First-principles data

(YxSc1−x)2Si2O7 (x = 0.1) (C2/m, monoclinic), disordered solid solution / DFT-r2SCAN (remark: The cell didn't keep the structure that is given, since the atoms of one kind of site moved 0.09 Å together, so its values are those of a distorted form) / formation energy -3.44 eV per atom